First-principles data

r2SCAN+D3(BJ) run on Na2Ca2AsP (space group P-4m2) (remark: doubtful) finished: direction-averaged hole mass m_h (harmonic mean) = 2.414 m_0
GGA-PBEsol run on orthorhombic Ga4P2AsSb (space group Pmm2), in the Al4P2AsSb lattice (remark: doubtful: the gap is so narrow that the bands may be inverted) finished: direction-averaged hole mass m_h (harmonic mean) = 0.087 m_0
r²SCAN run on rhombohedral ZnK2GeCl6 (space group R3) finished: direction-averaged hole mass m_h (harmonic mean) = 4.408 m_0
WC run on Sr2SF2 (space group P-3m1) (remark: doubtful) finished: direction-averaged hole mass m_h (harmonic mean) = 1.488 m_0
r²SCAN run on monoclinic In4AsP3 (space group Cm) finished: direction-averaged hole mass m_h (harmonic mean) = 0.163 m_0
WC run on rhombohedral LuLiSi2O6 (space group R-3) finished: direction-averaged hole mass m_h (harmonic mean) = 1.624 m_0
r²SCAN run on rhombohedral Zn2CdMg2O5 (space group R3m) finished: direction-averaged hole mass m_h (harmonic mean) = 0.794 m_0
GGA-PBEsol run on monoclinic Al3Sc3PNO6 (space group Cm) finished: direction-averaged hole mass m_h (harmonic mean) = 1.143 m_0, maximum zone-centre vibrational frequency of the computational cell = 701.5 cm⁻¹
PBEsol+D3(BJ) run on rhombohedral BiCsSTe (space group R3m) (remark: doubtful) finished: direction-averaged hole mass m_h (harmonic mean) = 0.661 m_0
r²SCAN run on trigonal InLiO2 (space group P3m1) (remark: doubtful) finished: direction-averaged hole mass m_h (harmonic mean) = 1.265 m_0
r2SCAN+rVV10 run on orthorhombic Ga3AlBa4O10 (space group Fmm2) (remark: doubtful) finished: direction-averaged hole mass m_h (harmonic mean) = 2.136 m_0
HSE run on trigonal Mn2TiO6 (space group P-31m) (remark: not the ground state; doubtful) finished: direction-averaged hole mass m_h (harmonic mean) = 0.751 m_0
HISS run on triclinic AlAuAgAsS4 (space group P1) (remark: doubtful: it relaxed to a cell whose proportions differ from the given one's by over 8%) finished: direction-averaged hole mass m_h (harmonic mean) = 1.284 m_0, maximum zone-centre vibrational frequency of the computational cell = 526.5 cm⁻¹
SCAN+rVV10 run on rhombohedral LaSrNO (space group R3m) (remark: doubtful) finished: direction-averaged hole mass m_h (harmonic mean) = 1.712 m_0
r²SCAN run on monoclinic Ga3AlHg2Se4 (space group Cm) finished: direction-averaged hole mass m_h (harmonic mean) = 0.445 m_0, maximum zone-centre vibrational frequency of the computational cell = 401.4 cm⁻¹, energy of mixing ΔE_mix (reference states: HgGa2Se2 and HgAl2Se2, both in space group C2/m) = -6.222 meV per atom
LDA run on SbGaS3 (space group R3c) finished: direction-averaged hole mass m_h (harmonic mean) = 0.450 m_0